{"formula": "GeSi2", "sg": "P1", "case": "point defect Al_Ge (next to 1 Ge and 3 Si), 1 in 8", "xc": "r²SCAN", "remark": "doubtful: it includes the strain energy of another functional's geometry", "substitutional energy [eV]": 0.70}